amorphous ZrF4, reaction Zr(C2H5)3* + F* + C2H6(g) → Zr(C2H5)4* + HF(g) at a top Zr atom (originally bonded to 6 F), 1.39 nm² cell by ωB97M-V//r2SCAN+rVV10 (remark: not checked against measurements; one site of one small amorphous model) -> ΔE of ligand uptake 3.08 eV
ordinary Si–O bond near the interface between the SiO2 film and Si0.75Ge0.25(001) strained to match Si, 0.8 Å into the amorphous SiO2 from interface 1, total charge 0, reaction: Si-O + H2O → Si-OH + H-O by RPBE (remark: one path at one site in one model; the bonds that change differ from those named; not checked against measurements) -> energy of the initial state with respect to the neutral site plus free H2O 0.49 eV, apparent reaction barrier measured from the isolated neutral site and gaseous H2O 2.45 eV, energy of the final state with respect to the neutral site plus free H2O 1.98 eV